When Al4PAsSb2 (space group Cm) (under biaxial strain of +1% in the (100) plane) is calculated with MACE-MPA-0+D3(BJ) (machine-learned potential), the ΔE vs. the undeformed cell is 2.023 meV per atom and the mean in-plane normal stress in the tension-positive convention is 1.296 GPa.